Calculated properties

compound, system, method, remark, result
OH-terminated 4H-SiC(0001) (one OH per surface Si atom), "tetrakis(tert-butoxo)hafnium adsorbed, A = 1.80 nm² per cell", r2SCAN+rVV10, on the hexagonally stacked one of this polytype's two terraces, closest H···H contact between the adsorbed molecule and the surface 2.16 Å; total Bader charge of the adsorbed molecule 0.03 e
"Si0.5Ge0.5(100)-(2×1), with one H on each dimer atom", "reaction Si-H* + Hf(NEtMe)4 → Si-Hf(NEtMe)3* + HNEtMe (Hf(NEtMe)4 = tetrakis(ethylmethylamido)hafnium), 1.22 nm² cell, gas at 10 Pa", transition-state theory on ωB97M-V//r2SCAN+rVV10, r2SCAN+rVV10 missed its lab check on sticking probabilities; crowded by its periodic images; one random arrangement of the alloy; with estimated vibrations, "log10 of the net turnover frequency in s⁻¹ at 150 °C, neglecting competing reactions -2.3; log10 of the net turnover frequency in s⁻¹ at 250 °C, neglecting competing reactions -2.5; log10 of the net turnover frequency in s⁻¹ at 350 °C, neglecting competing reactions -2.7; log10 of the net turnover frequency in s⁻¹ at 450 °C, neglecting competing reactions -2.7"